Simulation summary

Crystal; Space group; Case; Functional; Remark; Surface energy [J/m²]
OsInGaAl; Pmn21; (011) surface; r2SCAN+rVV10; may be polar; 1.7